Computed values

| compound | space group | system | theory | remark | result |
|---|---|---|---|---|---|
| SrCaIr$_{2}$Al$_{6}$ | Amm2, no. 38 | - | PET-OMat-S (machine-learned potential) | - | shear modulus (VRH average) 27.44 GPa; E$_{VRH}$ 73.41 GPa; Hill-averaged Poisson ratio 0.338; longitudinal wave velocity of the polycrystalline aggregate 4.522 km s⁻¹; polycrystalline shear wave velocity 2.238 km s⁻¹; Debye temperature derived from elastic moduli 273.6 K |
| Cd$_{2}$SbCl | R3m, no. 160 | - | DFT (PBEsol) | - | shear modulus (VRH average) 3.51 GPa; E$_{VRH}$ 10.11 GPa; second-order elastic constant C$_{11}$ 47.00 GPa; second-order elastic constant C$_{12}$ 43.61 GPa; second-order elastic constant C$_{13}$ 16.55 GPa; second-order elastic constant C$_{33}$ 30.64 GPa |
| InAsS$_{3}$Se | P1, no. 1 | - | PET-OMat-S (machine-learned potential) | - | shear modulus (VRH average) 7.08 GPa; E$_{VRH}$ 17.76 GPa; Hill-averaged Poisson ratio 0.253; longitudinal wave velocity of the polycrystalline aggregate 2.484 km s⁻¹; polycrystalline shear wave velocity 1.428 km s⁻¹; Debye temperature derived from elastic moduli 153.6 K |
| Co2AlSn | I4/mmm | - | PET-OMat-S (machine-learned potential) | - | shear modulus (VRH average) 55.01 GPa; E$_{VRH}$ 146.5 GPa; ω$_{max}$(Γ) of the simulation cell 316.5 1/cm; E − E(P4/mmm order, 67% unlike pairs) -13.77 meV atom⁻¹; Hill-averaged Poisson ratio 0.332; longitudinal wave velocity of the polycrystalline aggregate 5.221 km s⁻¹ |
| Au$_{5}$PbGe | P4/mmm, no. 123 | - | MACE-MPA-0 (machine-learned potential) | - | shear modulus (VRH average) 4.06 GPa; E$_{VRH}$ 11.98 GPa; second-order elastic constant C$_{11}$ 91.66 GPa; second-order elastic constant C$_{12}$ 74.25 GPa; second-order elastic constant C$_{13}$ 79.82 GPa; second-order elastic constant C$_{33}$ 107.9 GPa |
| YFeC$_{2}$ | Amm2, no. 38 | - | SevenNet-0 (machine-learned potential) | - | shear modulus (VRH average) 63.40 GPa; E$_{VRH}$ 167.6 GPa; Hill-averaged Poisson ratio 0.322; longitudinal wave velocity of the polycrystalline aggregate 6.520 km s⁻¹; polycrystalline shear wave velocity 3.341 km s⁻¹; Debye temperature derived from elastic moduli 482.2 K |
| radium oxide (RaO) | P6$_{3}$/mmc, no. 194 | - | PET-MAD-S 1.6 (machine-learned potential) | - | shear modulus (VRH average) 16.22 GPa; E$_{VRH}$ 44.98 GPa; energy relative to the rock-salt phase -13.43 meV atom⁻¹; Hill-averaged Poisson ratio 0.387; longitudinal wave velocity of the polycrystalline aggregate 3.143 km s⁻¹; polycrystalline shear wave velocity 1.351 km s⁻¹ |
| Ru$_{3}$Ni$_{2}$Al$_{5}$ | P2/m, no. 10 | - | PET-OMat-S (machine-learned potential) | - | shear modulus (VRH average) 107.3 GPa; E$_{VRH}$ 268.1 GPa; Hill-averaged Poisson ratio 0.249; longitudinal wave velocity of the polycrystalline aggregate 6.725 km s⁻¹; polycrystalline shear wave velocity 3.887 km s⁻¹; Debye temperature derived from elastic moduli 546.5 K |
| ZrTiSn$_{2}$S$_{8}$ | C2/m, no. 12 | - | PET-OMAD-S (machine-learned potential) | - | shear modulus (VRH average) 25.00 GPa; E$_{VRH}$ 61.73 GPa; Hill-averaged Poisson ratio 0.234; longitudinal wave velocity of the polycrystalline aggregate 4.253 km s⁻¹; polycrystalline shear wave velocity 2.505 km s⁻¹; Debye temperature derived from elastic moduli 295.0 K |
| Ti$_{6}$CrWFe$_{4}$ | I4/mmm, no. 139 | - | PET-OMat-S (machine-learned potential) | - | shear modulus (VRH average) 77.32 GPa; E$_{VRH}$ 201.3 GPa; second-order elastic constant C$_{11}$ 265.1 GPa; second-order elastic constant C$_{12}$ 139.5 GPa; second-order elastic constant C$_{13}$ 104.3 GPa; second-order elastic constant C$_{33}$ 298.5 GPa |
| WTa$_{5}$Al$_{2}$ | P-4m2, no. 115 | - | EAM (force field) | - | shear modulus (VRH average) 60.05 GPa; E$_{VRH}$ 161.3 GPa; second-order elastic constant C$_{11}$ 309.2 GPa; second-order elastic constant C$_{12}$ 111.1 GPa; second-order elastic constant C$_{13}$ 105.7 GPa; second-order elastic constant C$_{33}$ 281.2 GPa |
| AgCu7 | Fm-3m | - | EAM (force field) | - | shear modulus (VRH average) 20.91 GPa; E$_{VRH}$ 59.07 GPa; second-order elastic constant C$_{11}$ 121.5 GPa; second-order elastic constant C$_{12}$ 108.6 GPa; second-order elastic constant C$_{44}$ 43.50 GPa; Hill-averaged Poisson ratio 0.413 |
| Zn4Se3S | P-43m | - | DFT (PBEsol) | - | shear modulus (VRH average) 29.85 GPa; E$_{VRH}$ 78.13 GPa; second-order elastic constant C$_{11}$ 92.76 GPa; second-order elastic constant C$_{12}$ 55.78 GPa; second-order elastic constant C$_{44}$ 41.15 GPa |
| SrMg$_{2}$Ag$_{2}$ | I4/mmm, no. 139 | cell parameters taken from SrMg$_{2}$Zn$_{2}$ | PET-OMat-S (machine-learned potential) | - | shear modulus (VRH average) 13.21 GPa; E$_{VRH}$ 35.93 GPa; second-order elastic constant C$_{11}$ 48.11 GPa; second-order elastic constant C$_{12}$ 41.02 GPa; second-order elastic constant C$_{13}$ 36.22 GPa; second-order elastic constant C$_{33}$ 63.71 GPa |
| GeBiTe$_{3}$ | P-31m, no. 162 | - | MACE-MPA-0+D3(BJ) (machine-learned potential) | - | shear modulus (VRH average) 15.28 GPa; E$_{VRH}$ 39.64 GPa; second-order elastic constant C$_{11}$ 60.79 GPa; second-order elastic constant C$_{12}$ 18.99 GPa; second-order elastic constant C$_{13}$ 22.82 GPa; second-order elastic constant C$_{33}$ 43.93 GPa |
| Ta$_{8}$Ru$_{3}$Zn | P4/mmm, no. 123 | - | MACE-MPA-0 (machine-learned potential) | - | shear modulus (VRH average) 59.61 GPa; E$_{VRH}$ 164.6 GPa; second-order elastic constant C$_{11}$ 301.8 GPa; second-order elastic constant C$_{12}$ 214.7 GPa; second-order elastic constant C$_{13}$ 198.1 GPa; second-order elastic constant C$_{33}$ 255.4 GPa |
| ZrMoN$_{2}$ | P-6, no. 174 | - | PET-OMat-S (machine-learned potential) | - | shear modulus (VRH average) 128.8 GPa; E$_{VRH}$ 332.0 GPa; second-order elastic constant C$_{11}$ 412.9 GPa; second-order elastic constant C$_{12}$ 203.1 GPa; second-order elastic constant C$_{13}$ 153.2 GPa; second-order elastic constant C$_{33}$ 513.1 GPa |
| YSc$_{2}$SnC | P4/mmm, no. 123 | - | MACE-MPA-0 (machine-learned potential) | - | shear modulus (VRH average) 68.16 GPa; E$_{VRH}$ 163.6 GPa; second-order elastic constant C$_{11}$ 192.6 GPa; second-order elastic constant C$_{12}$ 58.64 GPa; second-order elastic constant C$_{13}$ 42.06 GPa; second-order elastic constant C$_{33}$ 155.5 GPa |
| Cs6H2ClF3 | Cm | - | DFT (PBEsol) | - | shear modulus (VRH average) 8.18 GPa; E$_{VRH}$ 20.91 GPa; Hill-averaged Poisson ratio 0.279; longitudinal wave velocity of the polycrystalline aggregate 2.543 km s⁻¹; polycrystalline shear wave velocity 1.409 km s⁻¹ |
| CuGaSi$_{2}$O$_{6}$ | R3, no. 146 | - | SevenNet-l3i5 (machine-learned potential) | - | shear modulus (VRH average) 64.06 GPa; E$_{VRH}$ 170.2 GPa; second-order elastic constant C$_{11}$ 362.6 GPa; second-order elastic constant C$_{12}$ 146.2 GPa; second-order elastic constant C$_{13}$ 67.72 GPa; second-order elastic constant C$_{33}$ 248.3 GPa |
| MoAu$_{3}$ | Pmmn, no. 59 | - | SevenNet-0 (machine-learned potential) | doubtful: it relaxed to a cell whose proportions differ from the given one's by over 8% | shear modulus (VRH average) 18.07 GPa; E$_{VRH}$ 51.91 GPa; Hill-averaged Poisson ratio 0.436; longitudinal wave velocity of the polycrystalline aggregate 3.166 km s⁻¹; polycrystalline shear wave velocity 1.064 km s⁻¹; Debye temperature derived from elastic moduli 137.8 K |
| YZr$_{2}$Rh$_{4}$Zn | R-3m, no. 166 | - | PET-MAD-S 1.6 (machine-learned potential) | - | shear modulus (VRH average) 20.59 GPa; E$_{VRH}$ 58.98 GPa; second-order elastic constant C$_{11}$ 202.5 GPa; second-order elastic constant C$_{12}$ 131.2 GPa; second-order elastic constant C$_{13}$ 113.1 GPa; second-order elastic constant C$_{33}$ 190.1 GPa |
| Ba$_{2}$Zn$_{2}$Ge | C2/c, no. 15 | - | DFT (PBEsol) | doubtful: the cells may differ in a second way, such as a distortion that only some of them made, so their differences needn't come from the stated change | shear modulus (VRH average) 11.30 GPa; E$_{VRH}$ 30.34 GPa |
| MgHgSn2As4 | I-4 | - | WC | - | shear modulus (VRH average) 20.56 GPa; E$_{VRH}$ 54.56 GPa; second-order elastic constant C$_{11}$ 68.94 GPa; second-order elastic constant C$_{12}$ 44.31 GPa; second-order elastic constant C$_{13}$ 44.11 GPa; second-order elastic constant C$_{33}$ 69.99 GPa |